Simulation summary

Q: What does optPBE-vdW give for LaInAl [P6₃/mmc] (remark: doubtful)?
A: The near-Fermi-level density of states (DOS, window half-width ≈ 0.2 eV) is 0.632 states/eV per atom.

Q: What does PBEsol give for WP [P6₃/mmc] (starting prototype: NiAs)?
A: The near-Fermi-level density of states (DOS, window half-width ≈ 0.2 eV) is 0.369 states/eV per atom, the avg. Fermi velocity v_F is 7.022 10⁵ m/s, the ħω_p (directional average) is 6.082 eV, the unscreened plasma energy in the basal plane is 5.411 eV, the Drude plasma energy ħω_p along the c axis is 7.240 eV and the ⟨ρλ⟩ (orientational average) is 10.16 10⁻¹⁶ Ω m².

Task: estimate the SevenNet-l3i5 (machine-learned potential) result for Hf₄CB₃ [Pm3̄m].
Answer: softest optical mode frequency at q = 0 (negative if unstable) 95.23 cm⁻¹

Task: estimate the r²SCAN result for PbPtO₄ [Cmmm].
Answer: formation enthalpy -0.79 eV atom⁻¹

Q: What does r²SCAN give for GaAl₂P₃ [C222]?
A: The theoretical band gap is 1.92 eV.

Q: What does CHGNet 0.3.0+D3(BJ) (machine-learned potential) give for MgCdS₂ [P3m1] (uniaxial strain ε = -2% along [11̄00])?
A: The cell volume per atom is 23.6 Å³/atom.

Task: estimate the HSE06 result for Tl₂HSBr [P2₁/m] (uniaxial strain ε = -2% along [100]).
Answer: theoretical smallest direct gap 2.487 eV

Q: What does rev-vdW-DF2 give for MgSn3O4 [Cmcm] (on the lattice of MgZn3O4)?
A: The theoretical band gap is 0.00 eV.